Q: What does PET-MAD-S 1.6 (machine-learned potential) give for Al5PSb4 (space group I-4) (under an applied pressure of 3 GPa)?
A: The volume is 26.1 Å3/atom.

Q: What does hybrid DFT (HSE06) give for Ru4IrCoSi2 (space group P-4m2) (remark: doubtful: it includes the strain energy of another functional's geometry)?
A: The ΔEf is -0.15 eV per atom.

Q: What does hybrid DFT (HSE06) give for MoCoPt2 (space group Pmm2) (spins parallel)?
A: The magnetization M is 0.62 μ_B/atom.

Q: What does DFT (r2SCAN) give for MgNi5Al2 (space group I4/mmm) (keeping the MgPt5Al2 lattice) (remark: doubtful: the average over energy may be far from the value at the Fermi level itself, and can even change the other way)?
A: The electronic DOS in a window of about ±0.2 eV centered on the Fermi energy is 0.719 states/eV per atom.

Task: estimate the DFT-PBEsol result for PbGe4S3Te2 (space group I4mm).
Answer: ΔEf -0.20 eV per atom

Q: What does GAM give for TiZrTaSe6 (space group P3m1) (-1.5% biaxial strain parallel to (0001))?
A: The electronic DOS in a window of about ±0.2 eV centered on the Fermi energy is 0.397 states/eV per atom.

Task: estimate the SevenNet-l3i5+D3(BJ) (machine-learned potential) result for C4H4As8 (space group P2_1/c) (remark: doubtful: it relaxed to a cell whose proportions differ from the given one's by over 8%).
Answer: lowest zone-center optical phonon frequency (negative if imaginary) 21.42 1/cm

Task: estimate the GFN1-xTB (tight binding) result for rock salt SiC (space group Fm-3m).
Answer: calculated VBM–CBM gap 3.29 eV
Experimentally, SiC (phase not stated) has a band gap of 2.86 eV (indirect).

Q: What does r2SCAN+rVV10 give for HgGeTe (space group P3m1)?
A: The bulk elastic modulus is 23 GPa.

Q: What does DFT (r2SCAN) give for In7GaN5Sb3 (space group R3m)?
A: The volume is 21.1 Å3/atom.

Q: What does HSEsol give for La3Ni2C6 (space group I4/mmm)?
A: The volume is 14.6 Å3/atom.

Q: What does PET-OMat-S (machine-learned potential) give for Hf3ScSb2 (space group P-4m2)?
A: The lowest zone-center optical phonon frequency (negative if imaginary) is 49.53 1/cm.

Task: estimate the DFT-PBEsol result for FeIr2Al4 (space group I4/mmm).
Answer: ΔEf -0.63 eV per atom

Task: estimate the M06-SX result for Y3BiO6 (space group R-3).
Answer: calculated min. direct gap 4.098 eV

Task: estimate the TASK result for C8H12O4 (space group P-1) (under an applied pressure of 4 GPa) (remark: doubtful).
Answer: CBM effective mass 3.26 m_e

Q: What does hybrid DFT (HSE06) give for CaInZnSi2 (space group I-4m2)?
A: The calculated VBM–CBM gap is 0.00 eV.